According to r2SCAN, a-Fe$_{79}$B$_{13}$Cr$_8$ (remark: a learned potential made the glass) has a volumetric mass density of 7.359 g/cm3, a mean coordination number of 12.445, a mean bond distance of 2.523 Å and an energy of formation ΔE$_f$ of 0.107 eV per atom.